Computed values

PBEsol gives hexagonal ZrMoN$_{2}$ (space group #187) (biaxially strained by +1.5% in the (0001) plane) a (0001) out-of-plane strain of -0.823 %.

PBEsol gives trigonal ZrHf$_{2}$C$_{2}$Si (space group #156) (biaxially strained by -1.2% in the (0001) plane) a (0001) out-of-plane strain of 0.880 %.

PBE+D3(BJ) predicts that trigonal TaPtS$_{2}$Se$_{2}$ (space group #164) (biaxially strained by +1% in the (0001) plane) has a (0001) out-of-plane strain of -0.961 %.

PBE+D3(BJ) predicts that rhombohedral TiPS$_{3}$ (space group #148) (biaxially strained by -1% in the (0001) plane) has a (0001) out-of-plane strain of 0.870 %.

PBE predicts that rhombohedral MnRuO$_{3}$ (space group #161) (biaxially strained by -1% in the (0001) plane) has a (0001) out-of-plane strain of 1.223 %.

PBE+D3(BJ) gives trigonal Ga$_{4}$TeSe$_{3}$ (space group #156) (biaxially strained by -2% in the (0001) plane) a (0001) out-of-plane strain of 1.040 %.

PBEsol gives rhombohedral Ge$_{7}$Si$_{3}$ (space group #160) (biaxially strained by -1.5% in the (0001) plane) a (0001) out-of-plane strain of 0.644 %.

PBEsol gives trigonal NaAgCl$_{2}$ (space group #164) (biaxially strained by -0.75% in the (0001) plane) a (0001) out-of-plane strain of 0.997 %.

r2SCAN+D3(BJ) predicts that 1T-TiSe$_{2}$ (biaxially strained by +2% in the (0001) plane) has a (0001) out-of-plane strain of -1.594 %.

r2SCAN gives trigonal ZrTaNb$_{2}$N$_{4}$ (space group #156) (biaxially strained by -2.4% in the (0001) plane) a (0001) out-of-plane strain of 1.171 %.

PBEsol gives rhombohedral LaNi$_{3}$ (space group #166) (biaxially strained by -1% in the (0001) plane) a (0001) out-of-plane strain of 0.898 %.

PBEsol predicts that rhombohedral Co$_{4}$NiSi$_{10}$ (space group #166) (biaxially strained by +3% in the (0001) plane) has a (0001) out-of-plane strain of -1.957 %.

r2SCAN predicts that hexagonal V$_{2}$NbN$_{3}$ (space group #174) (biaxially strained by +1.5% in the (0001) plane) has a (0001) out-of-plane strain of -0.596 %.

PBE+D3(BJ) predicts that 2H-WSe$_{2}$ (biaxially strained by +3% in the (0001) plane) has a (0001) out-of-plane strain of -1.099 %.

rev-vdW-DF2 gives hexagonal ZrMoTe$_{4}$ (space group #187) (biaxially strained by +4.5% in the (0001) plane) a (0001) out-of-plane strain of -2.443 %.

PBEsol predicts that rhombohedral MgScGaO$_{4}$ (space group #160) (biaxially strained by -1.6% in the (0001) plane) has a (0001) out-of-plane strain of 1.578 %.

PBE gives AgAuCd2Bi2 (space group R3m) (-1% biaxial strain in the (0001) plane) a (0001) out-of-plane strain of 1.381 %.

PBE predicts that ScGa2AlO6 (space group R3) (+1.5% biaxial strain in the (0001) plane) has a (0001) out-of-plane strain of -1.050 %.

PBEsol gives rhombohedral Ga$_{7}$AlP$_{2}$As$_{6}$ (space group #146) (biaxially strained by +2.4% in the (0001) plane) a (0001) out-of-plane strain of -1.352 %.

PBEsol gives rhombohedral Cd$_{5}$SeTe$_{4}$ (space group #160) (biaxially strained by +0.8% in the (0001) plane) a (0001) out-of-plane strain of -0.672 %.

PBE gives rhombohedral ScInGa$_{2}$O$_{6}$ (space group #146) (biaxially strained by +3% in the (0001) plane) a (0001) out-of-plane strain of -2.327 %.

PBEsol predicts that trigonal Co$_{2}$Cu (space group #164) (biaxially strained by -1% in the (0001) plane) has a (0001) out-of-plane strain of 0.578 %.

r2SCAN predicts that trigonal Ru$_{4}$Pt (space group #164) (biaxially strained by -2% in the (0001) plane) has a (0001) out-of-plane strain of 1.479 %.

PBE predicts that rhombohedral Ga$_{4}$PAs$_{3}$ (space group #160) (biaxially strained by -0.5% in the (0001) plane) has a (0001) out-of-plane strain of 0.212 %.